First-principles data

Calculations on CdK2SiS4 in I-42m with PET-MAD-S 1.6 (machine-learned potential) yield a formation energy of -1.1 eV per atom.
Calculations on SnPb4Se2Te3 in R3m with r²SCAN yield a formation energy of -0.5 eV per atom.
With GGA-PBEsol, we obtain for NiCs2Cl5 in P4/mmm a formation energy of -1.4 eV per atom.
With PET-OMat-S (machine-learned potential), we obtain for MnPt5Co6 in Cmmm a formation energy of -0.1 eV per atom.
With HSE06, we obtain for AgNCO in Cm (remark: doubtful: it includes the strain energy of another functional's geometry) a formation energy of -0.2 eV per atom.
With r²SCAN, we obtain for InRu4Lu5 in P4/mmm a formation energy of -0.5 eV per atom.
With LAK, we obtain for NbRuFeIn in F-43m a formation energy of 0.0 eV per atom.
With r²SCAN+D3(BJ), we obtain for ReNb3S8 in P-6m2 a formation energy of -1.1 eV per atom.